## low-density a-InGaZnO4 (ρ = 4.75 g/cm³), Ga atom (bonded to 4 O; 3.19 Å from the defect) at interstitial H (charge -1; as H on metal; nearest metals In at 1.9 Å, In at 1.9 Å, Ga at 3.2 Å, Ga at 3.2 Å and Zn at 3.3 Å)
HSE06 on r2SCAN geometries results
remark: such values missed their lab check; a learned potential made the glass; usually not the lowest form at this charge; includes a lasting rearrangement of the glass
⁷¹Ga NMR quadrupolar coupling parameter C_Q: 16.9 MHz

## reaction Ir(CH2CHCH2)(CO)3(g) + AlI3(g) + 1/2 H2(g) → IrAl(s) + CH3CHCH2(g) + 3 CO(g) + 3/2 I2(g)
ωB97M(2) with measured sublimation enthalpies and rev-vdW-DF2's formation energy of the solid results
remark: the same calculation in ωB97M-V missed its lab check
enthalpy of reaction at 298 K: 2.72 eV

## single gas-phase pair of neutral Co and W atoms, most stable electronic state found, E = 0 for the dissociated atoms
scalar-relativistic CCSD(T) results
remark: not checked against measurements; lacks spin-orbit coupling, which matters here
interaction energy ΔE_int at 1 Å: 128.2 eV
interaction energy ΔE_int at 1.1 Å: 74.66 eV
interaction energy ΔE_int at 1.2 Å: 42.75 eV
interaction energy ΔE_int at 1.3 Å: 23.75 eV
interaction energy ΔE_int at 1.4 Å: 12.62 eV
interaction energy ΔE_int at 1.5 Å: 6.319 eV

## fcc aluminum, complex of the vacancy and substitutional Ag, ground-state configuration along the migration path
r2SCAN meta-GGA results
remark: the same calculation in PBEsol missed its lab check
algebraically smallest eigenvalue of P_ij, the elastic dipole tensor (positive if the crystal expands): -2.0 eV
intermediate eigenvalue of the elastic dipole tensor (positive for lattice expansion): -1.6 eV
largest principal value of the elastic dipole tensor (positive for lattice expansion): -1.4 eV

## Si(nPr)Cl3 adsorbed on TiN(111), with a full layer of NH in the places of the next N, molecular adsorbate, areal density 1.08 nm⁻²
r2SCAN+rVV10 results
remark: an idealized termination
surface distortion energy: 0.03 eV
adsorbate preparation energy: 0.01 eV
adsorbate-surface interaction energy E_int at the adsorbed geometry: -0.66 eV
E_ads,nl (nonlocal dispersion part of the adsorption energy): -0.48 eV

## Ga-Zn-O in the amorphous phase (Ga:Zn at. ratio 5:1), Zn atom (bonded to 4 O and 1 H; to 5 O without the defect; 2.11 Å from the defect) at an O vacancy holding two H (charge +2; as one H on metal and a hydroxyl; the missing O was bonded to 2 Ga and 2 Zn; nearest metals Ga at 1.8 Å, Zn at 2.2 Å, Ga at 2.3 Å, Zn at 2.5 Å and Ga at 3.2 Å)
r2SCAN meta-GGA results
remark: not checked against measurements; a learned potential made the glass; without the cell's charged background, about 0.2 eV higher per unit of positive charge; with the core hole its sign may differ
initial-state zinc 1s core-electron binding energy minus its mean value in the film without defects: -0.17 eV
Zn 1s BE shift (initial state only, same atom, defective minus pristine): -0.12 eV

## gaseous TiMe2, name: dimethyltitanium
ωB97M-V//ωB97X-D3(BJ) results
Ti 3d contribution to the hole orbital after ionisation without geometry relaxation: 54 %
Ti 4s contribution to the hole orbital after ionisation without geometry relaxation: 38 %
r_rms of the orbital vacated on vertical ionisation: 1.5 Å

## β-Si3N4(0001) (6.0 NH2/nm², 6.0 NH/nm²), N atom (in Cl4H5HfN3Ta; bonded to 2 H and Hf; accepting an H bond from N) of the adsorbed product of the step Hf-N-H* + TaCl5 → Hf-N-TaCl4* + HCl (earlier: HfCl4 binds at N-H and loses Cl as HCl, then NH3 replaces the grafted group's Cl with NH2, releasing HCl (three times)), adsorption density 0.67 nm⁻²
r2SCAN+rVV10 results
remark: the product may have lower forms
internuclear distance of the nitrogen-hydrogen bond: 1.02 Å
internuclear distance of the nitrogen-hafnium bond: 2.13 Å
accepted H-bond length (H···acceptor, N donor): 2.17 Å
height z (z = 0 at the top heavy atom of the adsorbate-free surface): 1.2 Å

## H-passivated Si(111), reaction SiH4(g) + H* → SiH3* + H2(g) (exchange with a surface group; the molecule's Si atom gives one of its own H atoms to the leaving group, and takes the surface's) at a surface Si atom, 1.15 nm² surface cell
RPBE//r2SCAN+rVV10 results
remark: not checked against measurements
energy of adsorption before reaction, with negative values for bound states: 0.09 eV
reaction energy after desorption of the gaseous product, relative to the separated reactants: 0.05 eV
energy of reaction from isolated reactants to adsorbed products, before any product desorbs: 0.05 eV
energy of desorption of the gaseous product: 0.00 eV

## gas-phase ion-pair formation e⁻ + SnCl4(OMe2) → SnCl4⁻ + Me2O⁺ + e⁻
ωB97M-V//ωB97X-D3(BJ) results
remark: not checked against measurements
minimum energy thermochemically required for the reaction at 0 K: 7.70 eV

## an isolated pair of neutral Cl and K atoms, lowest electronic state found
scalar-relativistic r2SCAN results
energy difference ΔE between the second-lowest and lowest electronic configurations found at a separation of 0.15 Å: 0.59 eV
energy difference ΔE between the second-lowest and lowest electronic configurations found at a separation of 0.2 Å: 0.44 eV
energy difference ΔE between the second-lowest and lowest electronic configurations found at a separation of 0.25 Å: 0.37 eV
energy difference ΔE between the second-lowest and lowest electronic configurations found at a separation of 0.3 Å: 0.51 eV
energy difference ΔE between the second-lowest and lowest electronic configurations found at a separation of 0.35 Å: 0.08 eV
energy difference ΔE between the second-lowest and lowest electronic configurations found at a separation of 0.4 Å: 0.95 eV

## gas-phase dissociation MoCpCl(CO)3 → MoCl(CO)3 + Cp
ωB97M-V//ωB97X-D3(BJ) results
remark: not checked against measurements
bond dissociation energy at 0 K: 3.45 eV

## rutile GeO2 (P42/mnm), As on Ge's site next to N on O's site, charge 0, atom: N with 1 As at 1.78 Å and 2 Ge at 1.85 to 1.86 Å, part of the defect
r2SCAN meta-GGA results
ground-state partial charge on nitrogen from Bader analysis: -1.51 e

## gas-phase reaction PH2(SiH3) → PH2 + SiH3
PBE0-D3(BJ) results
P-Si bond length to the leaving ligand in the reactant: 2.255 Å
Σ(Wiberg-Mayer bond orders) to the leaving ligand: 1.02
relaxed bond force constant k_relaxed for the bond that dissociates: 190 N/m
q_Bader(LG), reactant (LG = leaving group): 0.55 e
D_e to unrelaxed fragments: 306 kJ/mol

## C40 VSi2(0001) / 7 atomic planes of Ta-terminated rock-salt TaN(111) / C40 VSi2(0001) junction, layers named in order from the bottom, domain matching 3:7:3 in surface cells, strain within 3.1%, close-packed rows offset in azimuth by 18° then 18° relative to the preceding layer
LAK + Landauer transport results
remark: the same calculation in r2SCAN missed its lab check on sharp joins of pure metals; an idealized interface
area-specific resistance: 6.26 fΩ m²
average reflection probability R: 69.3 %
Landauer conductance per unit area: 0.1107 ×10¹⁵ S/m²

## gas-phase reaction La(iPrCp)3 + NH3 → La(iPrCp)2(NH2) + iPrCpH
transition-state theory on ωB97M(2)//PBE0-D3(BJ) results
remark: not checked against measurements; the saddle lies below the separated products; the barrier from the reactants' complex may be much higher
log10 of the rate per molecule in s⁻¹ at a co-reactant partial pressure of 100 Pa and 200 °C: -8.6
log10 of the rate per molecule in s⁻¹ at a co-reactant partial pressure of 100 Pa and 300 °C: -6.6
log10 of the rate per molecule in s⁻¹ at a co-reactant partial pressure of 100 Pa and 400 °C: -5.2